First-principles data

Crystal, Symmetry, Method, Result
orthorhombic LiSr₂US₅, Cmc2₁, r2SCAN meta-GGA, V/N 24 Å³ per atom
trigonal Ag₃Mg₂SbO₆, P3₁12, r2SCAN+SOC, spin splitting of the valence band 0.00 meV; conduction-electron spin splitting 0.00 meV